{"compound": "borosilicate glass with four B to 15 Si (modelled as Si30B8O72)", "system": "reaction B-O + HF → B-F + H-O of one molecule with one B-O bond, at one 1.37 Å bond picked for a low transition state, with the attacked B bonded to 3 O, and the leaving O to 1 B and 1 Si at an angle of 125° to the bond", "method": "transition-state theory on r2SCAN+rVV10", "remark": "not checked against measurements; the glass is a bond-switching model; the attacked bond doesn't fully break; no tunnelling or back reaction", "log10 of the pre-exponential factor in s⁻¹ at 25 °C, including the zero-point contribution": 13.4, "log₁₀ of the elementary-step rate constant in s⁻¹ once the molecule has reached the bond, at 400 °C": 6.0, "log₁₀ of the pseudo-first-order rate constant per bond in s⁻¹, in equilibrium with gas at 1 bar and 400 °C": 2.8, "log10 of the pre-exponential factor in s⁻¹ at 400 °C, including the zero-point contribution": 12.4, "log₁₀ of the elementary-step rate constant in s⁻¹ once the molecule has reached the bond, at 900 °C": 8.5, "log₁₀ of the pseudo-first-order rate constant per bond in s⁻¹, in equilibrium with gas at 1 bar and 900 °C": 4.0}
{"compound": "P2O5-SiO2 glass with an atomic ratio Si:P of 8:1 (model composition Si32P4O74)", "system": "reaction P-O + NH3 → P-NH2 + H-O of one molecule with one P-O bond, at one 1.59 Å bond picked for a low transition state, with the attacked P bonded to 4 O, and the leaving O to 2 P at an angle of 132° to the bond", "method": "transition-state theory on r2SCAN+rVV10", "remark": "not checked against measurements; the glass is a bond-switching model; the highest of 2 saddles; rough, as the saddle's unstable mode wasn't resolved; a higher saddle may lie on the way; no tunnelling or back reaction", "log10 of the pre-exponential factor in s⁻¹ at 25 °C, including the zero-point contribution": 11.1, "log₁₀ of the elementary-step rate constant in s⁻¹ once the molecule has reached the bond, at 400 °C": 0.8, "log₁₀ of the pseudo-first-order rate constant per bond in s⁻¹, in equilibrium with gas at 1 bar and 400 °C": -4.2, "log10 of the pre-exponential factor in s⁻¹ at 400 °C, including the zero-point contribution": 11.3, "log₁₀ of the elementary-step rate constant in s⁻¹ once the molecule has reached the bond, at 900 °C": 5.3, "log₁₀ of the pseudo-first-order rate constant per bond in s⁻¹, in equilibrium with gas at 1 bar and 900 °C": -0.5}
{"compound": "organosilica glass (SiCOH) with Si:CH3 = 3:1 (model composition Si30C10O55H30)", "system": "reaction Si-CH3 + H2 → Si-H + CH4 of one molecule with one Si-CH3 bond, at one 1.84 Å bond picked for a low transition state, with the attacked Si bonded to 3 O and 1 C, and the leaving C to 3 H and 1 Si at angles of 109°, 110° and 115° to the bond", "method": "transition-state theory on r2SCAN+rVV10", "remark": "not checked against measurements; the glass is a bond-switching model; other bonds change too; no tunnelling or back reaction", "log10 of the pre-exponential factor in s⁻¹ at 900 °C, including the zero-point contribution": 9.1}
{"compound": "amorphous Si44N62H26 (a model of SiN:H at 20 at.% H concentration)", "system": "reaction Si-H + H2O → Si-OH + H2 of one molecule with one Si-H bond, at one 1.49 Å bond picked for a low transition state, with the attacked Si bonded to 1 H and 3 N, and the leaving H to 1 Si", "method": "transition-state theory on r2SCAN+rVV10", "remark": "not checked against measurements; the glass is a bond-switching model; no tunnelling or back reaction", "log10 of the pre-exponential factor in s⁻¹ at 900 °C, including the zero-point contribution": 13.1}
{"compound": "hydrogenated a-SiCN containing 39 atom % H (Si36N22C28H54 supercell)", "system": "reaction Si-C + H2 → Si-H + H-C of one molecule with one Si-C bond, at one 1.92 Å bond picked for a low transition state, with the attacked Si bonded to 2 N and 2 C, and the leaving C to 1 H and 3 Si at angles of 93°, 102° and 146° to the bond", "method": "transition-state theory on r2SCAN+rVV10", "remark": "not checked against measurements; the glass is a bond-switching model; other bonds change too; no tunnelling or back reaction", "log10 of the pre-exponential factor in s⁻¹ at 25 °C, including the zero-point contribution": 9.5, "log₁₀ of the elementary-step rate constant in s⁻¹ once the molecule has reached the bond, at 400 °C": -4.6, "log₁₀ of the pseudo-first-order rate constant per bond in s⁻¹, in equilibrium with gas at 1 bar and 400 °C": -6.9, "log10 of the pre-exponential factor in s⁻¹ at 400 °C, including the zero-point contribution": 9.4, "log₁₀ of the elementary-step rate constant in s⁻¹ once the molecule has reached the bond, at 900 °C": 1.2, "log₁₀ of the pseudo-first-order rate constant per bond in s⁻¹, in equilibrium with gas at 1 bar and 900 °C": -1.1}
{"compound": "CH2-bridged OSG (SiCOH) with CH2 at 25% of the bridging sites (modeled as Si32C16O48H32)", "system": "reaction Si-C + HCl → Si-Cl + H-C of one molecule with one Si-C bond, at one 1.87 Å bond picked for a low transition state, with the attacked Si bonded to 2 O and 2 C, and the leaving C to 2 H and 2 Si at angles of 108°, 108° and 120° to the bond", "method": "transition-state theory on r2SCAN+rVV10", "remark": "not checked against measurements; the glass is a bond-switching model; no tunnelling or back reaction", "log10 of the pre-exponential factor in s⁻¹ at 900 °C, including the zero-point contribution": 12.7}
{"compound": "organosilicate glass (SiCOH) with two methyl groups to three Si (modelled as Si27C18O45H54)", "system": "reaction Si-CH3 + HCl → Si-Cl + CH4 of one molecule with one Si-CH3 bond, at one 1.85 Å bond picked for a low product, with the attacked Si bonded to 3 O and 1 C, and the leaving C to 3 H and 1 Si at angles of 111°, 111° and 111° to the bond", "method": "transition-state theory on r2SCAN+rVV10", "remark": "not checked against measurements; the glass is a bond-switching model; no tunnelling or back reaction", "log10 of the pre-exponential factor in s⁻¹ at 900 °C, including the zero-point contribution": 12.3}
{"compound": "FSG dielectric (SiOF) with [F] = 7 at.% (Si36F8O68)", "system": "reaction Si-F + NH3 → Si-NH2 + HF of one molecule with one Si-F bond, at one 1.58 Å bond picked for a low product, with the attacked Si bonded to 1 F and 3 O, and the leaving F to 1 Si", "method": "transition-state theory on r2SCAN+rVV10", "remark": "not checked against measurements; the glass is a bond-switching model; no tunnelling or back reaction", "log10 of the pre-exponential factor in s⁻¹ at 900 °C, including the zero-point contribution": 13.4}
{"compound": "hydrogenated amorphous silicon carbide (SiC:H) with 42% H (modelled as Si40C44H60)", "system": "reaction Si-C + HF → Si-F + H-C of one molecule with one Si-C bond, at one 1.91 Å bond picked for a low product, with the attacked Si bonded to 1 H and 3 C, and the leaving C to 1 H and 3 Si at angles of 101°, 103° and 131° to the bond", "method": "transition-state theory on r2SCAN+rVV10", "remark": "not checked against measurements; the glass is a bond-switching model; no tunnelling or back reaction", "log10 of the pre-exponential factor in s⁻¹ at 900 °C, including the zero-point contribution": 13.0}
{"compound": "SiO2 (amorphous, densified)", "system": "reaction Si-O + HF → Si-F + H-O of one molecule with one Si-O bond, at one 1.65 Å bond picked for a low transition state, with the attacked Si bonded to 4 O, and the leaving O to 2 Si at an angle of 124° to the bond", "method": "transition-state theory on r2SCAN+rVV10", "remark": "not checked against measurements; the glass is a bond-switching model; no tunnelling or back reaction", "log10 of the pre-exponential factor in s⁻¹ at 900 °C, including the zero-point contribution": 13.4}
{"compound": "Si2N2O in the amorphous state", "system": "reaction Si-O + HF → Si-F + H-O of one molecule with one Si-O bond, at one 1.63 Å bond picked for a low transition state, with the attacked Si bonded to 3 O and 1 N, and the leaving O to 2 Si at an angle of 120° to the bond", "method": "transition-state theory on r2SCAN+rVV10", "remark": "not checked against measurements; a learned potential made the glass; the attacked bond doesn't fully break; no tunnelling or back reaction", "log10 of the pre-exponential factor in s⁻¹ at 900 °C, including the zero-point contribution": 12.6}
{"compound": "MgSiO3 in the amorphous state", "system": "reaction Si-O + NH3 → Si-NH2 + H-O of one molecule with one Si-O bond, at one 1.56 Å bond picked for a low transition state and for a low product, with the attacked Si bonded to 4 O, and the leaving O to 1 Si and 1 Mg at an angle of 135° to the bond", "method": "transition-state theory on r2SCAN+rVV10", "remark": "not checked against measurements; a learned potential made the glass; other bonds change too; includes the molecule's move from another atom, where it may react more easily; the attacked bond doesn't fully break; a higher saddle may lie on the way; no tunnelling or back reaction", "log10 of the pre-exponential factor in s⁻¹ at 25 °C, including the zero-point contribution": 13.5, "log10 of the pre-exponential factor in s⁻¹ at 400 °C, including the zero-point contribution": 12.9, "log10 of the pre-exponential factor in s⁻¹ at 900 °C, including the zero-point contribution": 12.8}
{"compound": "BPSG (Si28B6P4O75 model, Si:B:P = 14:3:2)", "system": "reaction B-O + HF → B-F + H-O of one molecule with one B-O bond, at one 1.36 Å bond picked as typical, with the attacked B bonded to 3 O, and the leaving O to 1 B and 1 Si at an angle of 127° to the bond", "method": "transition-state theory on r2SCAN+rVV10", "remark": "not checked against measurements; the glass is a bond-switching model; the attacked bond doesn't fully break; no tunnelling or back reaction", "log10 of the pre-exponential factor in s⁻¹ at 25 °C, including the zero-point contribution": 13.6, "log₁₀ of the elementary-step rate constant in s⁻¹ once the molecule has reached the bond, at 400 °C": 0.9, "log₁₀ of the pseudo-first-order rate constant per bond in s⁻¹, in equilibrium with gas at 1 bar and 400 °C": -0.9, "log10 of the pre-exponential factor in s⁻¹ at 400 °C, including the zero-point contribution": 12.7, "log₁₀ of the elementary-step rate constant in s⁻¹ once the molecule has reached the bond, at 900 °C": 5.7, "log₁₀ of the pseudo-first-order rate constant per bond in s⁻¹, in equilibrium with gas at 1 bar and 900 °C": 2.0}
{"compound": "hydrogenated amorphous silicon carbonitride (SiCN:H) with 21% H (modelled as Si46N32C26H28)", "system": "reaction Si-N + NH3 → Si-NH2 + H-N of one molecule with one Si-N bond, at one 1.73 Å bond picked as typical, with the attacked Si bonded to 1 H, 2 N and 1 C, and the leaving N to 3 Si at angles of 123° and 126° to the bond", "method": "transition-state theory on r2SCAN+rVV10", "remark": "not checked against measurements; the glass is a bond-switching model; other bonds change too; includes the molecule's move from another atom, where it may react more easily; the attacked bond doesn't fully break; no tunnelling or back reaction", "log10 of the pre-exponential factor in s⁻¹ at 25 °C, including the zero-point contribution": 15.4, "log10 of the pre-exponential factor in s⁻¹ at 400 °C, including the zero-point contribution": 14.2, "log10 of the pre-exponential factor in s⁻¹ at 900 °C, including the zero-point contribution": 13.8}
{"compound": "HfSiO4 in the amorphous state", "system": "reaction Hf-O + HCl → Hf-Cl + H-O of one molecule with one Hf-O bond, at one 1.99 Å bond picked for a low transition state, with the attacked Hf bonded to 5 O, and the leaving O to 1 Si and 1 Hf at an angle of 109° to the bond", "method": "transition-state theory on r2SCAN+rVV10", "remark": "not checked against measurements; a learned potential made the glass; the attacked bond doesn't fully break; no tunnelling or back reaction", "log10 of the pre-exponential factor in s⁻¹ at 25 °C, including the zero-point contribution": 13.4, "log10 of the pre-exponential factor in s⁻¹ at 400 °C, including the zero-point contribution": 12.8, "log10 of the pre-exponential factor in s⁻¹ at 900 °C, including the zero-point contribution": 12.6}
{"compound": "H-containing amorphous SiBCN (8 at.% H, simulated as Si28B24N54C8H10)", "system": "reaction B-N + NH3 → B-NH2 + H-N of one molecule with one B-N bond, at one 1.58 Å bond picked as typical, with the attacked B bonded to 3 N, and the leaving N to 3 B and 1 Si at angles of 103°, 106° and 136° to the bond", "method": "transition-state theory on r2SCAN+rVV10", "remark": "not checked against measurements; the glass is a bond-switching model; other bonds change too; includes the molecule's move from another atom, where it may react more easily; no tunnelling or back reaction", "log10 of the pre-exponential factor in s⁻¹ at 25 °C, including the zero-point contribution": 14.3, "log10 of the pre-exponential factor in s⁻¹ at 400 °C, including the zero-point contribution": 13.5, "log10 of the pre-exponential factor in s⁻¹ at 900 °C, including the zero-point contribution": 13.3}
{"compound": "HfO2 in the amorphous state", "system": "reaction Hf-O + NH3 → Hf-NH2 + H-O of one molecule with one Hf-O bond, at one 2.25 Å bond picked as typical, with the attacked Hf bonded to 6 O, and the leaving O to 3 Hf at angles of 106° and 140° to the bond", "method": "transition-state theory on r2SCAN+rVV10", "remark": "not checked against measurements; a learned potential made the glass; other bonds change too; includes the molecule's move from another atom, where it may react more easily; the attacked bond doesn't fully break; no tunnelling or back reaction", "log10 of the pre-exponential factor in s⁻¹ at 25 °C, including the zero-point contribution": 14.9, "log10 of the pre-exponential factor in s⁻¹ at 400 °C, including the zero-point contribution": 13.9, "log10 of the pre-exponential factor in s⁻¹ at 900 °C, including the zero-point contribution": 13.5}
{"compound": "SiN:H (Si-rich, amorphous, H content 13 at.%, model Si52N56H16)", "system": "reaction Si-N + NH3 → Si-NH2 + H-N of one molecule with one Si-N bond, at one 1.78 Å bond picked for a low transition state, with the attacked Si bonded to 3 N and 1 Si, and the leaving N to 3 Si at angles of 103° and 113° to the bond", "method": "transition-state theory on r2SCAN+rVV10", "remark": "not checked against measurements; the glass is a bond-switching model; no tunnelling or back reaction", "log10 of the pre-exponential factor in s⁻¹ at 25 °C, including the zero-point contribution": 15.4, "log₁₀ of the elementary-step rate constant in s⁻¹ once the molecule has reached the bond, at 400 °C": 7.0, "log₁₀ of the pseudo-first-order rate constant per bond in s⁻¹, in equilibrium with gas at 1 bar and 400 °C": 5.0, "log10 of the pre-exponential factor in s⁻¹ at 400 °C, including the zero-point contribution": 14.1, "log₁₀ of the elementary-step rate constant in s⁻¹ once the molecule has reached the bond, at 900 °C": 9.7, "log₁₀ of the pseudo-first-order rate constant per bond in s⁻¹, in equilibrium with gas at 1 bar and 900 °C": 5.2}
{"compound": "a-C:H with a hydrogen content of 36 at.% (simulation cell C96H54)", "system": "reaction C=C + H2O → C(OH)-CH of one molecule with one C=C bond, at one 1.34 Å bond picked as typical, with the attacked C bonded to 1 H and 2 C, and the double bond's other C to 1 H and 2 C at angles of 119° and 121° to the bond", "method": "transition-state theory on r2SCAN+rVV10", "remark": "not checked against measurements; the glass is a bond-switching model; no tunnelling or back reaction", "log10 of the pre-exponential factor in s⁻¹ at 900 °C, including the zero-point contribution": 13.1}
{"compound": "Al2SiO5 in the amorphous state", "system": "reaction Al-O + HF → Al-F + H-O of one molecule with one Al-O bond, at one 1.8 Å bond picked as typical, with the attacked Al bonded to 4 O, and the leaving O to 1 Si and 2 Al at angles of 92° and 138° to the bond", "method": "transition-state theory on r2SCAN+rVV10", "remark": "not checked against measurements; a learned potential made the glass; other bonds change too; rough, as the saddle's unstable mode wasn't resolved; no tunnelling or back reaction", "log10 of the pre-exponential factor in s⁻¹ at 25 °C, including the zero-point contribution": 13.4, "log10 of the pre-exponential factor in s⁻¹ at 400 °C, including the zero-point contribution": 13.2, "log10 of the pre-exponential factor in s⁻¹ at 900 °C, including the zero-point contribution": 13.1}
{"compound": "non-crystalline silicon oxycarbide containing 9 atom % C but no H (simulation cell Si42C10O64)", "system": "reaction Si-C + H2 → Si-H + H-C of one molecule with one Si-C bond, at one 1.89 Å bond picked as typical, with the attacked Si bonded to 2 O and 2 C, and the leaving C to 4 Si at angles of 84°, 103° and 112° to the bond", "method": "transition-state theory on r2SCAN+rVV10", "remark": "not checked against measurements; the glass is a bond-switching model; other bonds change too; no tunnelling or back reaction", "log10 of the pre-exponential factor in s⁻¹ at 25 °C, including the zero-point contribution": 11.5, "log₁₀ of the elementary-step rate constant in s⁻¹ once the molecule has reached the bond, at 400 °C": -9.7, "log₁₀ of the pseudo-first-order rate constant per bond in s⁻¹, in equilibrium with gas at 1 bar and 400 °C": -17.3, "log10 of the pre-exponential factor in s⁻¹ at 400 °C, including the zero-point contribution": 11.5, "log₁₀ of the elementary-step rate constant in s⁻¹ once the molecule has reached the bond, at 900 °C": -0.8, "log₁₀ of the pseudo-first-order rate constant per bond in s⁻¹, in equilibrium with gas at 1 bar and 900 °C": -7.2}